DFT results

Task: estimate the r2SCAN result for Cu at the Σ3 (111)[1-10] symmetric tilt grain boundary in fcc Rh (substituting for Rh 2.2 Å from the boundary plane, one solute atom per 0.75 nm²) (remark: this method missed its lab check).
Answer: ΔE_seg (bulk Rh substitutional reference, negative = exothermic segregation) -0.08 eV

Task: estimate the r2SCAN result for Mn at the Rh(111)/α-quartz SiO2(0001) coincidence interface with O-terminated SiO2 (one solute atom per 0.81 nm², with SiO2 strained -1.5% and -1.5% to fit a 13:4 surface-cell match at 13.9° rotation) (remark: not checked against measurements; an idealized interface, with no sites tried inside the SiO2).
Answer: E_seg,min (from a bulk Rh substitutional site, negative if bound) -1.06 eV

Task: estimate the RPBE result for cobalt at the coincidence-lattice interface of rhodium (111) with the titanium-terminated (111) face of TiN (one solute atom per 1.00 nm², with TiN strained -0.4% and -0.4% to fit a 16:13 surface-cell match at 13.9° rotation) (remark: not checked against measurements; an idealized interface, with no sites tried inside the TiN).
Answer: E_seg,min (from a bulk Rh substitutional site, negative if bound) -0.04 eV

Q: What does RPBE give for interfacial Ta in the Rh(111)/Al2O3(0001) coincidence interface (alpha polymorph of Al2O3, Al-terminated) (one solute atom per 0.75 nm², with Al2O3 strained -2.2% and -2.2% to fit a 3:1 surface-cell match at 30° rotation) (remark: not checked against measurements; an idealized interface, with no sites tried inside the Al2O3; the cell's two interfaces act on each other across the thin layer)?
A: The E_seg,min (from a bulk Rh substitutional site, negative if bound) is -0.35 eV.